Computed values

r2SCAN+rVV10 predicts that C8H8Cl2CuNO2 in P-1 has a shortest Cu–Cl distance of 2.22 Å.
r2SCAN+rVV10 gives Er2TbTl3Te6 in C2/m a shortest Er–Te distance of 3.06 Å, a shortest Tb–Te distance of 3.09 Å and a shortest Tl–Te distance of 3.41 Å.
r2SCAN+rVV10 gives BiEuBa2Na3Sb2 in Amm2 a shortest Na–Bi distance of 3.19 Å, a shortest Na–Sb distance of 3.19 Å, a shortest Eu–Bi distance of 3.42 Å and a shortest Ba–Sb distance of 3.58 Å.
r2SCAN gives Li3NaSi6 in Pnma a closest Si–Si contact distance of 2.37 Å, a shortest Li–Si distance of 2.54 Å and a shortest Na–Li distance of 3.08 Å.
r2SCAN predicts that Al9Co4Sc11 in Cmmm has a shortest Sc–Co distance of 2.53 Å, a shortest Co–Al distance of 2.67 Å and a shortest Sc–Al distance of 2.87 Å.
r2SCAN predicts that CaP2 in P21/c has a closest P–P contact distance of 2.20 Å and a shortest Ca–P distance of 2.85 Å.
r2SCAN predicts that Ti3V2Zn in P4/mmm has a shortest Ti–Zn distance of 2.73 Å and a shortest Ti–V distance of 2.75 Å.
r2SCAN+U predicts that PtCuBa2O6 in P-3m1 has a shortest Cu–O distance of 1.99 Å, a shortest Pt–O distance of 1.99 Å and a shortest Ba–O distance of 2.86 Å.
r2SCAN predicts that LaTaO6Te in P-1 has a shortest Ta–O distance of 1.79 Å, a shortest Te–O distance of 1.87 Å and a shortest La–O distance of 2.39 Å.
r2SCAN predicts that SnCoZr4 in P4/mcc has a shortest Zr–Co distance of 2.70 Å and a closest Sn–Sn contact distance of 2.82 Å.
r2SCAN gives Ga5Co in I4/mcm a shortest Co–Ga distance of 2.31 Å and a closest Ga–Ga contact distance of 2.59 Å.
r2SCAN gives Ir4CaSi3 in P4/mmm a shortest Ir–Si distance of 2.35 Å and a shortest Ca–Si distance of 3.12 Å.
r2SCAN+rVV10 predicts that NbCs2SCl5 in I4mm has a shortest Nb–S distance of 2.19 Å, a shortest Nb–Cl distance of 2.42 Å and a shortest Cs–S distance of 3.59 Å.
r2SCAN+rVV10 predicts that Y8Ge3BiTe4 in R-3m has a shortest Y–Ge distance of 2.90 Å, a shortest Y–Bi distance of 3.03 Å and a shortest Y–Te distance of 3.07 Å.
r2SCAN+rVV10 predicts that PuMnKS3 in Cmcm has a shortest Mn–S distance of 2.34 Å, a shortest Pu–S distance of 2.79 Å and a shortest K–S distance of 3.23 Å.
r2SCAN+rVV10 gives RbCs4Cl5 in I4/mmm a shortest Rb–Cl distance of 3.30 Å and a shortest Cs–Cl distance of 3.39 Å.
r2SCAN+rVV10 predicts that C28H26N4O4 in P-1 has a shortest H–O distance of 1.03 Å, a shortest C–H distance of 1.08 Å, a shortest C–O distance of 1.22 Å, a shortest C–N distance of 1.29 Å and a closest C–C contact distance of 1.38 Å.
r2SCAN gives BaNi3Sn2 in P63/mmc a shortest Ni–Sn distance of 2.49 Å, a closest Ni–Ni contact distance of 2.61 Å and a shortest Ba–Sn distance of 3.48 Å.
r2SCAN gives CuSi64 in R-3m a closest Si–Si contact distance of 2.34 Å and a shortest Cu–Si distance of 2.35 Å.
r2SCAN gives Sc3TiP4 in Cmmm a shortest Ti–P distance of 2.55 Å and a shortest Sc–P distance of 2.61 Å.
r2SCAN+rVV10 gives K4SI2 in I4/mmm a shortest K–S distance of 2.93 Å and a shortest K–I distance of 3.45 Å.
r2SCAN+U predicts that Hg3CuRb4F12 in I4/mmm has a shortest Cu–F distance of 1.94 Å, a shortest Hg–F distance of 2.14 Å and a shortest Rb–F distance of 3.13 Å.
r2SCAN+U predicts that PuPbAgO5 in C2/c has a shortest Pu–O distance of 1.81 Å, a shortest Ag–O distance of 2.14 Å and a shortest Pb–O distance of 2.36 Å.
r2SCAN predicts that GaTi4SiN2 in P-6m2 has a shortest Ti–N distance of 2.07 Å, a shortest Ti–Si distance of 2.64 Å and a shortest Ti–Ga distance of 2.77 Å.
r2SCAN+U predicts that CoMgP2O7 in C2 has a shortest P–O distance of 1.52 Å, a shortest Mg–O distance of 2.04 Å and a shortest Co–O distance of 2.07 Å.
r2SCAN predicts that Ni7GeP2 in I4/mmm has a shortest Ni–P distance of 2.21 Å, a shortest Ni–Ge distance of 2.51 Å and a closest Ni–Ni contact distance of 2.51 Å.
r2SCAN+rVV10 gives MoTa3S8 in Cm a shortest Mo–S distance of 2.43 Å and a shortest Ta–S distance of 2.45 Å.
r2SCAN predicts that CuTlSbS3 in Cmcm has a shortest Cu–S distance of 2.26 Å, a shortest Sb–S distance of 2.63 Å and a shortest Tl–Cu distance of 3.25 Å.
r2SCAN predicts that UScAcO6 in P-31c has a shortest U–O distance of 2.08 Å, a shortest Sc–O distance of 2.11 Å and a shortest Ac–O distance of 2.55 Å.
r2SCAN gives Rh4Mg3Ge in I4/mmm a shortest Mg–Rh distance of 2.60 Å and a shortest Rh–Ge distance of 2.60 Å.
r2SCAN predicts that Ga3Zn4PdCa2 in P-4m2 has a shortest Zn–Ga distance of 2.46 Å, a shortest Pd–Zn distance of 2.52 Å and a shortest Ca–Ga distance of 3.22 Å.
r2SCAN gives RbOH in P21/m a shortest O–H distance of 0.96 Å and a shortest Rb–O distance of 2.79 Å.